Simulation summary

When the etch step *AuF2 + *F → AuF3(g) (the Au is an adatom, and takes F from the terrace) on Au(111) with 0.9 F per nm² on its terrace (1.16 nm² cell) is calculated with r2SCAN+rVV10, the ΔE_ZPE for the activation barrier is 0.00 eV and the ZPE correction to ΔEr to the separated products is 0.00 eV.